Calculated properties

Crystal	Symmetry	System	Method	Remark	Result
orthorhombic YSF	Pnma	-2% biaxial strain in the (001) plane	r²SCAN+D3(BJ)	-	calculated band gap 3.40 eV
triclinic HfS2BrCl	P1	-	rVV10	-	volume 25.1 Å³/atom
rhombohedral Ba3PtAu2P3	R32	-	PBEsol	without LO-TO splitting	highest zone-center phonon 309 cm-1
monoclinic BaTeF6	C2/m	on the lattice of SrTeF6	r2SCAN	doubtful: a control may not isolate what it is meant to, or may not be quite as described	mean electronic relative permittivity 2.159